Calculated properties

With r2SCAN+rVV10, we obtain for K2CoPt3Te6 [P-3m1] a ρ_calc of 7.35 g/cc, an energy relative to competing phases of 68 meV/atom, a cohesive energy Ec of 3.89 eV per atom and a D(EF) of 0.33 per eV per atom.

Calculations on Lu2IrSiTe [P6_3/mmc, No. 194] with r2SCAN yield a ρ_calc of 10.25 g/cc, a cohesive energy Ec of 5.85 eV per atom and a D(EF) of 0.304 per eV per atom.

Calculations on NaTi2Ni3Bi3 [Imm2, No. 44] with r2SCAN yield a ρ_calc of 8.95 g/cc and a cohesive energy Ec of 3.78 eV per atom.

With r2SCAN+rVV10, we obtain for Al9BAsN9 [P3m1, No. 156] a ρ_calc of 3.52 g/cc and a cohesive energy Ec of 5.78 eV per atom.

With r2SCAN, we obtain for La3LuO [Pm-3m] (no spin) a ρ_calc of 7.29 g/cc, a cohesive energy Ec of 5.02 eV per atom and a D(EF) of 0.723 per eV per atom.

With r2SCAN+rVV10, we obtain for Pt3Be4 [I4/mmm, No. 139] a ρ_calc of 13.59 g/cc, an energy relative to competing phases of 21 meV/atom, a cohesive energy Ec of 5.53 eV per atom and a D(EF) of 0.36 per eV per atom.

Calculations on BaRhSi [P2_13, No. 198] with r2SCAN yield a ρ_calc of 6.09 g/cc, a cohesive energy Ec of 4.79 eV per atom and a D(EF) of 0.78 per eV per atom.

Calculations on CsIn3GaAs2 [Imm2, No. 44] with r2SCAN yield a ρ_calc of 5.21 g/cc, an energy relative to competing phases of 90 meV/atom and a D(EF) of 0.36 per eV per atom.

With r2SCAN+rVV10, we obtain for Na7TaAs4 [P-43m, No. 215] a ρ_calc of 3.51 g/cc, an energy relative to competing phases of 71 meV/atom and a cohesive energy Ec of 2.93 eV per atom.

Calculations on HoSI [Pmmn] with vdW-DF-cx yield a ρ_calc of 5.43 g/cc and an energy relative to competing phases of 15 meV/atom.

With HSE06, we obtain for Mg2Ti3B2O4 [P-6m2, No. 187] a ρ_calc of 4.61 g/cc.

With r2SCAN, we obtain for UFe2B2 [I4/mmm] a ρ_calc of 11.22 g/cc, an energy relative to competing phases of 135 meV/atom, a cohesive energy Ec of 5.66 eV per atom and a D(EF) of 0.60 per eV per atom.

Calculations on Li5P2 [R-3m, No. 166] with r2SCAN yield a ρ_calc of 1.57 g/cc, an energy relative to competing phases of 96 meV/atom, a cohesive energy Ec of 2.77 eV per atom and a D(EF) of 0.43 per eV per atom.

Calculations on UHfC2 [R-3m, No. 166] with r2SCAN yield a ρ_calc of 13.11 g/cc, a cohesive energy Ec of 7.42 eV per atom and a D(EF) of 0.557 per eV per atom.

With r2SCAN+U, we obtain for InAlMoO6 [P321, No. 150] a ρ_calc of 5.69 g/cc.

Calculations on KNa(CN)2 [R-3m, No. 166] with r2SCAN+rVV10 yield a ρ_calc of 1.67 g/cc, an energy relative to competing phases of 206 meV/atom and a cohesive energy Ec of 4.82 eV per atom.

With r2SCAN, we obtain for Ni2InSb [Pmma] a ρ_calc of 8.62 g/cc, a cohesive energy Ec of 3.77 eV per atom and a D(EF) of 0.39 per eV per atom.

Calculations on RbCl3 [I4/mcm] with r2SCAN yield a ρ_calc of 2.52 g/cc, an energy relative to competing phases of 30 meV/atom and a cohesive energy Ec of 2.35 eV per atom.

With r2SCAN+rVV10, we obtain for Mg2HfB6 [P6/mmm, No. 191] a ρ_calc of 5.54 g/cc, an energy relative to competing phases of 25 meV/atom, a cohesive energy Ec of 5.81 eV per atom and a D(EF) of 0.18 per eV per atom.

Calculations on monoclinic aluminum niobate [C2/m, No. 12] with r2SCAN yield a ρ_calc of 4.33 g/cc, an energy relative to competing phases of -27 meV/atom and a cohesive energy Ec of 6.66 eV per atom.

Calculations on L21 ScNi2Al with r2SCAN yield a ρ_calc of 5.80 g/cc, an energy relative to competing phases of -12 meV/atom, a cohesive energy Ec of 4.85 eV per atom and a D(EF) of 0.54 per eV per atom.

Calculations on Ba3Ir(CN)3 [P6_3/m, No. 176] with r2SCAN yield a ρ_calc of 5.26 g/cc, an energy relative to competing phases of -129 meV/atom and a cohesive energy Ec of 5.83 eV per atom.

With r2SCAN+rVV10, we obtain for NbVS6 [P-1] a ρ_calc of 3.79 g/cc, an energy relative to competing phases of 50 meV/atom and a cohesive energy Ec of 4.62 eV per atom.

With r2SCAN+U, we obtain for nickel trifluoride [C2/c, No. 15] a ρ_calc of 4.50 g/cc, an energy relative to competing phases of 18 meV/atom and a D(EF) of 0.03 per eV per atom.